With r2SCAN, we obtain for Ca₃OZn(100) in Pm-3m (remark: on the Ca2O side of (100), N next to Ca, H to O) an energy of NH3's fragments side by side in r2SCAN of -0.38 eV.
With r2SCAN+rVV10, we obtain for Al₂H₉Na₃ in P6₃/m a net magnetic moment of 0.00 μB/atom.